DFT results

With r²SCAN, we obtain for the (0 1 2̄) face of triclinic Lu₄Hf₃O₁₂ (lutetium hafnium oxide) (space group P1̄, triclinic) a specific surface energy of 1.1 J m-2.
With r2SCAN+rVV10, we obtain for the (2 3 0) face of orthorhombic Mg₃MoN₄ (magnesium molybdenum nitride) (space group Pmn2₁, orthorhombic) a specific surface energy of 1.5 J m-2.
Calculations on the (0 2 1) face of monoclinic PbCu₂O₂ (lead copper oxide) (space group C2/c, monoclinic) with r²SCAN yield a specific surface energy of 0.6 J m-2.
Calculations on the (100) surface of La12Ni6Zn (space group Im-3) (no spin) with r²SCAN yield a specific surface energy of 0.9 J m-2.
With r²SCAN, we obtain for the (2 1 1) face of cubic Ge1 Mg6 O8 (space group Fm3̄m, cubic) a specific surface energy of 2.2 J m-2.
Calculations on the (130) surface of Ba5OS4 (space group I4) with r2SCAN+rVV10 yield a specific surface energy of 0.4 J m-2.
Calculations on the (101̄3) face of 1T-lithium titanium disulfide (space group P3̄m1, trigonal) with r2SCAN+rVV10 yield a specific surface energy of 0.7 J m-2.
Calculations on the (130) surface of LiGaSn2Se6 (space group Cc) with r²SCAN yield a specific surface energy of 0.3 J m-2.
With r²SCAN, we obtain for the (0 0 1) face of tetragonal CsIr₂P₂ (cesium iridium phosphide) (space group I4/mmm, tetragonal) a specific surface energy of 0.3 J m-2.
With r²SCAN, we obtain for the (0 1 1) face of triclinic TiTa₂O₆ (titanium tantalum oxide) (space group P1̄, triclinic) a specific surface energy of 1.4 J m-2.
Calculations on the (0 0 1) face of monoclinic Mo₃Al₂Si₄ (molybdenum aluminum silicide) (space group C2, monoclinic) with r²SCAN yield a specific surface energy of 2.1 J m-2.
Calculations on the (111) surface of Zr3Ga5 (space group Cmcm) with r²SCAN yield a specific surface energy of 1.4 J m-2.
Calculations on the (1 2 1) face of tetragonal double perovskite Sr₂GaSbO₆ with r²SCAN (remark: may be polar) yield a specific surface energy of 1.4 J m-2.
With r²SCAN, we obtain for the (011̄2) face of rhombohedral Mg₂AlCr₃S₈ (magnesium aluminum chromium sulfide) (space group R3̄m, rhombohedral) a specific surface energy of 0.8 J m-2.
With r²SCAN, we obtain for the (1 1 3) face of orthorhombic Fe₃Al₂Si₄ (iron aluminum silicide) (space group Cmcm, orthorhombic) (NM calculation) a specific surface energy of 1.9 J m-2.
Calculations on the (1 2 0) face of orthorhombic intermetallic VMnGa₅ (space group Cmmm, orthorhombic) with r²SCAN yield a specific surface energy of 1.2 J m-2.
With r2SCAN+rVV10, we obtain for the (2 1 0) face of triclinic Ge1 K2 Se3 (space group P1̄, triclinic) a specific surface energy of 0.2 J m-2.
Calculations on the (010) surface of BaZn2O3 (space group Cmc21) with GGA-PBEsol yield a specific surface energy of 0.7 J m-2.
Calculations on the (0 1 0) face of orthorhombic K₂MgTe₂ (potassium magnesium telluride) (space group Ibam, orthorhombic) with r2SCAN+rVV10 yield a specific surface energy of 0.2 J m-2.
With r²SCAN, we obtain for the (0 0 1) face of monoclinic C3 F2 Nd6 (space group C2/m, monoclinic) a specific surface energy of 0.5 J m-2.
Calculations on the (1 1 1) face of cubic Ga₈BiAs₇ (gallium bismuth arsenide) (space group F4̄3m, cubic) with r²SCAN (remark: may be polar) yield a specific surface energy of 0.9 J m-2.
Calculations on the (001) surface of HgAu2SiTeSe3 (space group Cm) with r2SCAN+rVV10 yield a specific surface energy of 0.2 J m-2.
With GGA-PBEsol, we obtain for the (1 1 2) face of tetragonal intermetallic SrAg₂Bi₂ (space group P4/nmm, tetragonal) a specific surface energy of 0.5 J m-2.
With r²SCAN, we obtain for the (1 0 2) face of monoclinic TlIn₅S₆ (thallium indium sulfide) (space group P2₁/m, monoclinic) a specific surface energy of 0.3 J m-2.